Task: estimate the DFT (r2SCAN) result for ordered MgSn0.5Ge0.5P2 in No. 82.
Answer: hole Fröhlich mass 0.50 mₑ and Frohlich mass (electron) 0.48 mₑ

Task: estimate the DFT (r2SCAN) result for BaGe7P12 in No. 148.
Answer: hole Fröhlich mass 0.50 mₑ and Frohlich mass (electron) 0.69 mₑ

Task: estimate the DFT (r2SCAN) result for ordered In0.875Al0.125As in No. 216.
Answer: hole Fröhlich mass 0.46 mₑ and Frohlich mass (electron) 0.031 mₑ

Task: estimate the DFT (r2SCAN) result for wurtzite zinc sulfide.
Answer: hole Fröhlich mass 0.87 mₑ and Frohlich mass (electron) 0.20 mₑ

Q: What does DFT (r2SCAN) give for ZrS3 in P21/m?
A: The hole Fröhlich mass is 0.95 mₑ and the Frohlich mass (electron) is 1.0 mₑ.

Task: estimate the DFT (r2SCAN) result for ordered CdTe0.75S0.25 in No. 25.
Answer: hole Fröhlich mass 0.51 mₑ and Frohlich mass (electron) 0.10 mₑ

Task: estimate the DFT (r2SCAN) result for GeSi7 in P-43m.
Answer: hole Fröhlich mass 0.36 mₑ and Frohlich mass (electron) 0.31 mₑ

Q: What does DFT (r2SCAN) give for AgCu2PS4 in Pmn21?
A: The hole Fröhlich mass is 0.80 mₑ and the Frohlich mass (electron) is 0.26 mₑ.